Calculated properties

compound, space group, system, theory, remark, result
rearranged a-Si3N4 + F + NH system, -, "one impact of a neutral 5 eV H atom, incident along the surface normal, aim point 0.1 Å from the topmost Si, trajectory 0.69 Å from F (0.6 Å above the top) and 0.10 Å from Si (0.8 Å below the top), T = 0 K, depth measured down from the topmost host atom (negative above)", r2SCAN molecular dynamics, "one trajectory, not a mean; a learned potential made the glass", depth of the incident particle at 54.1 fs -2.90 Å
α-cristobalite SiO2(101) with a surface NH2 density of 4.9 nm⁻², -, "etch step (*O)2SiF2 + HF(g) + HF(g) → (*O)SiF3 + *OH + HF(g) (HF breaking the Si-O back bond, with a second HF as the proton's relay; once the site has reacted with 1 HF), lateral cell size: 1.63 nm²", RPBE//r2SCAN+rVV10, "not checked against measurements; the surface is metastable, as it has a lower form", total adsorption energy of the two co-adsorbed reactants (negative for exothermic adsorption) -0.66 eV; reaction energy ΔE_r (free reactants → free products) 0.16 eV; ΔE_r for the most favorable site identified (isolated reactants → isolated products) -0.26 eV; reaction energy from separated reactants to adsorbed products 0.06 eV
bare Ta(110), -, "ordered monolayer of the sulfonic acid C18H38O3S (R-SO3H → RSO3* + ½ H2, R = octadecyl)", r2SCAN+rVV10 on rev-vdW-DF2 geometries, this kind of calculation missed its lab check, "grafting density σ with minimum energy per molecule (σ = 3.72, 4.35 or 5.21) 3.72 molecules/nm²"
otherwise clean (110)-oriented InAs surface, -, "reaction SiH3* → SiH2* + H* (decomposition of an adsorbed fragment; the group's H moves to a surface In atom that is two bonds from its site, and its Si atom bonds to a surface As atom that is bonded to its site) at two bonded surface atoms (In-SiH3 and As-H), 1.57 nm² simulation cell", r2SCAN+rVV10, not checked against measurements, "ΔE_rxn 0.89 eV; reaction energy to the product, at the best site found 0.70 eV"
amorphous Ru24W36C40 (a-Ru24W36C40), -, amorphized by a melt-quench cycle, DFT (PBEsol), some light atoms bonded to each other; not fully relaxed; a learned potential made the glass, density 13.6 g cm⁻³
gaseous BrF2, -, name: bromine difluoride, binary-encounter-Bethe (BEB) theory on G0W0 levels//ωB97X-D3(BJ), not checked against measurements, total EI cross section (200 eV) 5.33 Å²; total EI cross section (500 eV) 3.38 Å²; total EI cross section (1000 eV) 2.11 Å²
H-precovered Rh(111) (9.9 H per nm²) with adsorbed RhF6, -, periodic surface cell of 1.01 square nanometres, rev-vdW-DF2, -, "d_min(F–Rh), adsorbate F to surface Rh 2.08 Å; maximum Rh–F bond distance in the adsorbate 2.01 Å"
wurtzite aluminum nitride, P6_3mc, "Ti-Si pair (Ti_{Al}–Si_{Al}), charge +1, spin 1/2, about C1 symmetry, nucleus: Si with 4 N at 1.75 to 1.78 Å, part of the defect, 3.19 Å from the atom with the most spin", DD-PBE0 on HSE06 geometries, the isotropic part lacks core polarization, ²⁹Si a_iso -20.3 MHz; ²⁹Si dipolar hyperfine coupling T (A∥ = a_iso + 2T) -1.23 MHz
F diffusion along the Σ7 (321)[-111] symmetric tilt grain boundary in bcc Mo, -, -, RPBE, the same calculation in r2SCAN missed its lab check, energy of substitutional F above the most favourable F configuration there 0.76 eV; energy of the F interstitial relative to the lowest-energy F configuration there 0.00 eV
atomic I adsorbed on Ni/Si-terminated NiSi(111) precovered with 1.7 CH2CHCH2 per nm², -, periodic surface cell of 1.16 square nanometres, rev-vdW-DF2, -, adsorbate net charge from Bader charge analysis -0.47 e; change in surface work function after adsorption 0.19 eV; highest harmonic vibrational frequency of the adsorbate 127 cm^-1
SiH3CH3(a) → CH3(a) + SiH3(a) on Si-terminated Mo3Si(110) with 3.0 adsorbed CO per nm², -, periodic surface cell of 1.35 square nanometres, RPBE//rev-vdW-DF2, not checked against measurements, reaction energy with each species adsorbed separately 0.22 eV
H2 adsorbed on bare hexagonal La2O3(0001), -, "coverage 0.83 × 10¹⁴ cm⁻², molecular state", RPBE-D3//r2SCAN+rVV10, -, E_ad (negative values indicate attraction to the surface) -0.08 eV